Task: estimate the DFT (PBEsol) result for wurtzite aluminum phosphide.
Answer: volume 20 Å³ per atom

Task: estimate the r²SCAN+D3(BJ) result for sulfur dioxide [Aea2] (at 3 GPa).
Answer: harmonic mean of the directional hole effective masses 1.517 m_0